Calculated properties

Within r²SCAN+U, La3UO7 (Cmcm) is found to have a magnetization M of 0.09 μB/atom. Within r²SCAN+U, Sr4CoO6 (R-3c) is found to have a magnetization M of 0.09 μB/atom. Within r2SCAN, ScV2Al4 (I4/mmm) is found to have a magnetization M of 0.00 μB/atom. Th(BH4)3 (Fm-3c) was studied in r2SCAN, where its magnetization M equals 0.06 μB/atom. CuNi4InSe8 (F-43m) was studied in r2SCAN, where its magnetization M equals 0.29 μB/atom. Tl2Pa3Se8 (C2/m) was studied in r²SCAN+rVV10, where its magnetization M equals 0.08 μB/atom. Within r2SCAN, Nb3Mn3N (I41md) is found to have a magnetization M of 0.39 μB/atom. Ti2Ta3Nb (P21/m) was studied in r2SCAN, where its magnetization M equals 0.00 μB/atom.